DFT results

an interstitial Ag solute atom in hydrogen-containing amorphous silicon nitride (SiN:H, 20% H) (average of the lowest-energy sites of the cells) was studied in HSE06 on r²SCAN geometries (remark: not checked against measurements; the glass is a bond-switching model; the guest binds to a flaw of the glass in some cells; charge or spin leaves the guest in some cells), where its (+/2+) defect level above the top of the valence band equals 0.02 eV.
Within HISS, the C interstitial neighboring a substitutional Sb impurity (C_i–Sb_Si) in diamond cubic Si (net spin moment: 0 μB for charge +1, 1 μB for charge 0) (remark: this method missed its lab check) is found to have a (0/+) defect level above the top of the valence band of 0.88 eV and a (0/+) defect level below the bottom of the conduction band of 0.54 eV.
Within harmonic transition-state theory on RPBE//rev-vdW-DF2, AlI3(ad) → AlI2(ad) + I(ad) on Al/Ni-terminated NiAl(110) precovered with CO at 8.5 × 10¹⁴ cm⁻² (0.94 nm² surface supercell) (remark: any barrier to entering the layer is left out; may be too fast, as any rise to the separated fragments isn't counted) is found to have a log10 γ (reaction probability per gas-phase collision with the surface, no blocking by the layer, 300 °C) of -23.6.
Within ωB97M-V/SMD//B3LYP-D4 with no outer waters, the [Co(NO3)3(H2O)3]⁻ anion in water (octahedral, quartet, ligand bound by 3 O; ligand, in any protonation state: nitrate) is found to have a minimum Wiberg bond index between Co and the ligand's O atoms of 0.15, a maximum Co–O_ligand Wiberg bond order of 0.16, a smallest Co–O(water) Wiberg bond index (WBI) of 0.16 and a largest Wiberg index between cobalt and any aqua ligand of 0.17.
Within TASK, Zn_Al defect near the interface between amorphous Al2O3 and the amorphous InGaZn4O7 beneath it (a-Al2O3 side, 5.1 Å from interface 2, site with 5 O nearest neighbors) (remark: one site in one model; includes a wider rearrangement of the stack; involves a charge at which the stack's own anions bond to each other; not converged with the cell's size; the same calculation in HSE06 missed its lab check) is found to have a defect effective U parameter centered on charge state 0 of -0.92 eV.
layered hexagonal (held flat) AlN with Mg on 25% of the cation sites and Zr on 25% of the cation sites, with the dopants filling adjacent basal planes in turn (relaxed lattice, Al24Mg12Zr12N48 simulation cell) was studied in HSE06 on r²SCAN+rVV10 geometries (remark: this method missed its lab check), where its calculated VBM–CBM gap (counting any defect levels) equals 2.87 eV.
Within HISS, an O vacancy with added N near the interface of SiO2 on the polar faces of 4H-SiC (0.9 Å into the amorphous SiO2 from interface 1, the Si face, (0001), of 4H-SiC against SiO2) (remark: one site in one model; not checked against measurements) is found to have a binding energy E_b referenced to an isolated N atom, positive for a bound state, with the defect charge unchanged at 0 of 5.21 eV, an energy gain on capture of a neutral N atom from vacuum (Fermi level at the centre of the 4H-SiC gap, positive if exothermic) of 5.56 eV and an E_b vs. free N atom (E_F = E_c of 4H-SiC, > 0 if bound) of 7.40 eV.
The reaction Ga-O + HCl → Ga-Cl + H-O of one molecule with one Ga-O bond in non-crystalline Ga2O3 (in the reaction product formed at one typical 2.01 Å bond, where the attacked Ga had 6 O ligands and the departing O bound 3 Ga at 107° and 131° to that bond) was studied in r²SCAN+rVV10 (remark: a learned potential made the glass; other bonds change too; the molecule falls apart with no barrier), where its r(Ga_attacked–O_leaving) equals 3.51 Å, its separation between the Ga under attack and the incoming molecule's Cl equals 2.29 Å, its Cl(molecule)–H(transferred) distance equals 2.45 Å and its distance of the transferred hydrogen atom from the leaving oxygen atom equals 0.97 Å.
An In atom (bonded to 6 O at 2.06 to 2.43 Å) in amorphous InGaO_x (In/Ga = 1/2) (undefected host, quenched structure no. 4) was studied in HSE06 on r²SCAN geometries (remark: such values missed their lab check, which had only other elements; a learned potential made the glass), where its indium-115 quadrupolar coupling C_Q equals 329 MHz.
Within rev-vdW-DF2//r²SCAN+rVV10, the reaction Sb(CH3)3(g) → Sb(CH3)2* + CH3* (dissociative adsorption; Sb(CH3)2 goes to the P atom and CH3 to the Ga atom) at two bonded surface atoms (bare Ga and bare P) on clean GaP(110) (1.25 nm² cell) (remark: not checked against measurements) is found to have an initial-state adsorption energy ΔE_ads (negative if energetically favourable) of -1.08 eV and a reaction energy relative to the separated reactants of -1.38 eV.
C on O's site next to C on O's site in HfZrO4 [Pc] (polar orthorhombic phase, Hf and Zr in alternate (001) planes, charge +1, spin 1/2, on the O site with 2 Hf and 2 Zr at a mean 2.19 Å and the O site with 2 Hf and 2 Zr at a mean 2.19 Å, about C1 symmetry, nucleus: Zr with 5 O at 2.04 to 2.25 Å and 2 C at 2.24 to 2.27 Å, 2.24 Å from the atom with the most spin) was studied in HSE (remark: this charge is never the stable one), where its Voronoi atomic spin population ρ equals 0.145 electrons, its s-orbital spin population in the atom's PAW sphere equals 0.010 electrons, its atomic p spin population ρ_p (PAW sphere) equals 0.004 electrons, its d-orbital spin population in the atom's PAW sphere equals 0.101 electrons and its f-projected spin magnetization within the atom's PAW sphere equals 0.002 electrons.
Within HSE06-D3(BJ)//r²SCAN+rVV10 with a ωB97M-V cluster correction, the reaction N-H* + InCp → N-In* + CpH (first ligand exchange) on β-Si3N4(0001) surface with 6.0 NH2/nm² and 6.0 NH/nm² (1.50 nm² surface cell) (remark: r2SCAN+rVV10 missed its lab check on barriers) is found to have an E(TS) − E(adsorbed reactants) of 1.32 eV, a saddle-point energy relative to the reactant asymptote of 0.82 eV, a reverse activation barrier E_a,r with respect to the adsorbed products of 0.51 eV and an overall barrier for reaction and desorption, taken as the largest uphill energy difference from any earlier to any later state of 1.32 eV.
Within r²SCAN ΔSCF on r²SCAN+rVV10 geometries, a surface Cu atom (bonded to 9 Cu, and to Hf of the adsorbate; 0.1 Å above the adsorbate-free surface's top heavy atom) beside intact adsorbed Hf(NEtMe)4 on uncovered (111) face of copper (at a coverage of 0.67/nm²) (remark: its lab check passed, but had no case like this) is found to have a Cu 2p3/2 binding energy (referenced to the Fermi level, calibrated to one measured line) of 932.63 eV, a Cu 2p3/2 binding energy shift relative to the substrate peak of -0.17 eV, a Cu 2p3/2 BE shift from the substrate line (initial-state part only) of -0.25 eV and a final-state (screening) contribution to the Cu 2p3/2 binding energy shift from the substrate line of 0.08 eV.
Al(OH)F(H2O)–NHAl(OH)2(H2O) + H2O (aqueous Al–N cleavage, AlN cluster model) (extra explicit H2O: 3, medium: pure water, reaction: hydrolysis) was studied in ωB97M-V/SMD//B3LYP-D4 (remark: this method missed its lab check; the metal has fewer neighbors than in many solids, so may react far more easily than its film; the metal may hold too few waters; ωB97M-V's barriers on metals are below measured ones; forms with a further bridge, which can be much lower, were left out), where its gas-phase electronic energy component of the Gibbs free energy of activation at 25 °C equals 68.8 kJ mol⁻¹, its continuum solvation contribution to the Gibbs energy of activation at 25 °C equals -8.3 kJ mol⁻¹, its vibrational zero-point term in the activation Gibbs energy at T = 25 °C equals -9.4 kJ mol⁻¹, its ΔH‡_thermal (25 °C, excl. ZPE) equals -2.5 kJ mol⁻¹ and its entropic contribution (−TΔS‡) to the Gibbs free energy of activation at 25 °C equals 4.8 kJ mol⁻¹.
Within HSE, Lu on Hf's site next to interstitial Li in monoclinic HfO2 [P21/c] (charge +1, spin 1/2, about C1 symmetry, nucleus: O with 1 Li at 1.80 Å, 2 Hf at 2.05 to 2.16 Å and 1 Lu at 2.21 Å, 2.82 Å from the atom with the most spin) is found to have an a_iso(¹⁷O) of -9.74 MHz, a uniaxial hyperfine constant b of the oxygen-17 nucleus (A∥ = a + 2b) of -7.36 MHz, a Voronoi atomic spin population ρ of 0.041 electrons, a s-orbital spin population in the atom's PAW sphere of 0.002 electrons and an atomic p spin population ρ_p (PAW sphere) of 0.037 electrons.
A Ga atom (bonded to 5 O; to 6 O without the defect; 2.77 Å from the defect) at an O vacancy holding two H (charge +2; as one H on metal and a hydroxyl; the missing O was bonded to 3 Ga; nearest metals Ga at 1.9 Å, Ga at 1.9 Å, Ga at 3.1 Å, Ga at 3.8 Å and Ga at 3.9 Å) in amorphous InGaO_x (In/Ga = 1/5) was studied in r²SCAN (remark: not checked against measurements; a learned potential made the glass; without the cell's charged background, about 0.2 eV higher per unit of positive charge; with the core hole its sign may differ), where its initial-state Ga 1s core-level shift (CLS) from the mean Ga binding energy in the defect-free film equals 0.23 eV and its initial-state Ga 1s core-level binding energy shift relative to the same atom in the defect-free structure equals 0.25 eV.
Within HSE06-D3(BJ)//r²SCAN+rVV10, the reaction In(NMe3)* + 3 F* → In vacancy + InF3(NMe3)(g) at a top In atom (originally bonded to 6 F) on (01-12) InF3 surface (surface unit cell of 1.17 nm²) (remark: not checked against measurements; a state may be metastable) is found to have a desorption energy (E_des) of the etch product of 4.34 eV.
a CuInP2S6-type monolayer of CuGaP2Se6 (relaxed from a polar start, dipole pointing up) was studied in PBEsol with spin-orbit coupling (remark: not checked against measurements; another form is lower than the polar one), where its zone-center VBM energy with the top-side vacuum level set to zero equals -5.278 eV and its zone-center conduction-band minimum (CBM) measured from the upper-surface vacuum level equals -4.410 eV.
Within ωB97M-V/C-PCM//B3LYP-D4, scission of the boron–oxygen bond of B(OH)F-OSi(OH)3, a cluster model of borosilicate glass, by a pair of HF molecules in water (3 additional explicit water molecules, 1 M preassociated etchant, associative pathway) (remark: this method missed its lab check; no saddle was found, so a constrained structure stands in for it) is found to have a ΔG‡ of TS2 (B–O scission with 3 H transfers, 25 °C) measured from the separated reactants of 35.8 kJ mol⁻¹.
Al_In defect near the interface between amorphous Al2O3 and the amorphous In3GaZn2O8 beneath it (a-In3GaZn2O8 side, 2.3 Å from interface 1, site with 5 O nearest neighbors) was studied in HSE (remark: one site in one model; involves a charge at which the stack's own anions bond to each other; this method missed its lab check), where its +2/0 trap level above the valence band edge of amorphous In3GaZn2O8 equals 1.02 eV, its E_C − E_t (+2/0, a-In3GaZn2O8) equals 1.24 eV, its +2/0 trap level above the valence band edge of amorphous Al2O3 equals 0.86 eV and its E_C − E_t (+2/0, a-Al2O3) equals 4.57 eV.
Within RPBE//rev-vdW-DF2, the reaction SiCl4* → SiCl3* + Cl* on Si-terminated IrSi(011) (axes b < a < c) precovered with 10.2 P per nm² (1.57 nm² cell) (remark: DFT didn't follow the whole path; it binds differently on the clean surface) is found to have a ΔE_a,app (covered − clean), with gas-phase reference states of -0.01 eV.
Within r²SCAN, substitutional Hf on the Ti site in amorphous TiB2 (mean value over the sites sampled) (remark: a learned potential made the glass) is found to have a q_Bader(Hf) of 1.55 e, a V_Bader(Hf) of 12.5 Å^3, a magnetic moment on Hf of 0 μ_B and a first-neighbour distance of the Hf atom of 2.32 Å.
Li on Mg's site next to N on O's site in MgO [Fm-3m] (charge 0, spin 1, about C2v symmetry, nucleus: N with 5 Mg at 2.19 to 2.25 Å and 1 Li at 2.28 Å, part of the defect and with the most spin) was studied in r²SCAN on HSE06 geometries (remark: in a test radical the isotropic part was over 25% off the all-electron value), where its a_iso(¹⁴N) equals 33.5 MHz and its axial part b of the ¹⁴N hyperfine interaction (A∥ = a_iso + 2b) equals -18.5 MHz.
a complex of one oxygen vacancy and 2 fluorine atoms near the interface of amorphous Al2O3 with the β-Ga2O3(-201) substrate (at a depth of 0.7 Å in amorphous Al2O3 from interface 2) was studied in HSE (remark: one site in one model; shallow levels aren't counted; includes a wider rearrangement of the stack), where its stable defect charge with Fermi energy at the valence band top of β-Ga2O3 equals 1 e and its stable charge state at E_F = CBM of β-Ga2O3 equals 0.00 e.
Within HSE06 on r²SCAN geometries, an O atom (bonded to 4 In at 2.18 to 2.25 Å) in amorphous In-Zn oxide (In:Zn = 1:2) (defect-free, quenched sample 5) (remark: such values missed their lab check; a learned potential made the glass) is found to have a ¹⁷O C_Q of 1.98 MHz.
Within LAK on r²SCAN geometries, amorphous In-Ga-Zn oxide (In:Ga:Zn = 3:2:1) (defect-free) (remark: such values missed their lab check; a learned potential made the glass) is found to have a ¹⁷O ⟨abs(C_Q)⟩ (mean over 8 quenched cells) of 3.49 MHz, a site-averaged absolute NQCC (C_Q) of O-17, minimum among 8 quenched structures of 3.38 MHz, a mean absolute ¹⁷O quadrupolar coupling constant C_Q (maximum of 8 quenched samples) of 3.67 MHz, a 1σ scatter of the mean quadrupole coupling constant magnitude C_Q of ¹⁷O over 8 quenched samples of 0.09 MHz, a mean size of the quadrupole coupling C_Q of ⁶⁷Zn, mean over 8 quenched samples of 21.2 MHz and a lowest average absolute ⁶⁷Zn quadrupole coupling constant C_Q of 8 quenched models of 20.4 MHz.
An O atom (neighbours In at 2.04 Å (which has 5 O), In at 2.05 Å (5 O), In at 2.22 Å (5 O); 2.55 Å from the defect) at an O vacancy holding one H (charge -1; as H on metal; the missing O was bonded to 3 In and 1 Ga; nearest metals In at 1.6 Å, Ga at 1.7 Å, In at 2.4 Å, In at 2.4 Å and Ga at 3.6 Å) in amorphous InGaO_x (In/Ga = 1/1) was studied in r²SCAN ΔSCF (remark: not checked against measurements; a learned potential made the glass; metals trap two of the electrons, and in HSE06 such forms are almost never as stable as charge +1; without the cell's charged background, about 0.2 eV higher per unit of positive charge), where its O 1s core-level shift (CLS) from the mean O binding energy in the pristine film equals -0.68 eV.
Within LAK on r²SCAN geometries, an O atom (neighbours Ga at 1.82 Å (which has 3 O), Ga at 1.89 Å (4 O), Zn at 2.00 Å (3 O); 2.74 Å from the defect) with the most spin in its sphere at an O vacancy with one H 4.2 Å away (charge 0; as H on metal; the missing O was bonded to 2 In and 1 Ga; the metals nearest to the vacant site are Ga at 1.9 Å, Zn at 1.9 Å, Zn at 2.3 Å, In at 3.1 Å and Ga at 3.8 Å) in a-In–Ga–Zn–O with cation ratio In:Ga:Zn = 1:3:2 (remark: not checked against measurements; a learned potential made the glass; this form is never the stable one in HSE06) is found to have an isotropic ¹⁷O hyperfine constant a_iso of -72.0 MHz, a ¹⁷O hyperfine principal value (smallest in magnitude) of -53.0 MHz, an intermediate-magnitude principal component of the oxygen-17 hyperfine interaction of -53.0 MHz and a largest-magnitude ¹⁷O A-tensor principal component of -110 MHz.
C on O's site in hexagonal La2O3 [P-3m1] (net spin 1 μB at charge +3 and 2 μB at charge +2, in a metastable form at charge +3) was studied in HISS (remark: one charge is never the lowest (negative U); the host also self-traps holes; such values missed their lab check), where its E_em^vert (h⁺ capture, initial q = +2) equals 1.12 eV and its vertical photoionization energy for hole emission from charge state +3 equals 3.71 eV.
the aqueous cleavage of the Si-Ge bond of Si(GeH3)3-GeH3 (a cluster model of SiGe) by water (helped by NH3) (3 further explicit waters, etchant at 1 mol/L, associative path) was studied in ωB97M-V/SMD//B3LYP-D4 (remark: this method missed its lab check), where its ΔG_PC relative to isolated reactants (T = 25 °C) equals -11.4 kJ mol⁻¹.
Within PBEsol with a finer k-mesh on r²SCAN+rVV10 geometries, a slab of Pca2_1 Hf0.5Zr0.5O2(111) in contact on both sides with the (111) surface of short-circuited rhodium electrodes (6 cation planes thick, ordered alloy, fcc Rh strained to fit the film, abrupt single-domain model, polarization counted from cubic fluorite, with 1/2 O added and 1/2 H added for each outermost cation at its top interface, polarized away from the top interface) (remark: the same calculation in HSE06 missed its lab check) is found to have an n-type SBH (polarization away from the interface) of 2.00 eV, an electron barrier height for polarization directed toward the interface of 1.94 eV, a p-type SBH (polarization away from the interface) of 2.04 eV and a depth of the valence-band maximum below the electrode Fermi level (P toward the interface) of 2.10 eV.
Within PBE0-D3(BJ) on r²SCAN+rVV10 geometries, the reaction Si-O + H2S → Si-SH + H-O of one molecule with one Si-O bond in amorphous La2Si2O7 (lowest found in a search over such bonds) (remark: the same calculation in r2SCAN+rVV10 missed its lab check on reaction energies; a learned potential made the glass; the search is unsure in glasses with a metal; the attacked bond doesn't fully break) is found to have a Δ_rE relative to the infinitely separated molecule and glass, negative if exoergic of 0.41 eV.